- TiIrO4 [Cmmm], In substituting for Ir, 1 in 4: r2SCAN+SOC (remark: doubtful: it includes the strain energy of another functional's geometry) substitution energy -1.90 eV
- trigonal MoSi₄C₅ [P3m1, No. 156], As_C center (site 3 of 5), substitution level 1/20: AM05 density of states within about 0.4 eV of the Fermi level 0.184 states/eV per atom
- (001) MnP-type PtGe surface, film 12.1 angstroms in thickness: optB88-vdW work function 4.77 eV
- Cd2SeTe [P3m1]: HSE06@PBE calculated band gap 0.94 eV
- (100) tetragonal MgAg₃ surface [I4/mmm, No. 139], film 8.1 angstroms in thickness: DFT-r2SCAN density of states within about 0.2 eV of the Fermi level 0.298 states/eV per atom
- trigonal WNb₃S₇Se [P3m1, No. 156], V_S⁰ center (site 6 of 7), 36-atom supercell, referenced to the pure elements: PBE+D3(BJ) formation energy 3.87 eV
- (110) cubic InP surface [F4̄3m, No. 216], film 6.2 angstroms in thickness: PET-OMat-S (machine-learned potential) surface energy 0.62 J/m²; vs experiment: surface energy 0.86 J/m² (single crystal, (110) face, indentation bend fracture)
- trigonal Au₂CuSn₃ [P3̄m1, No. 164]: PET-MAD-S 1.6 (machine-learned potential) lowest optical phonon at the zone centre (negative if imaginary) 27.29 cm⁻¹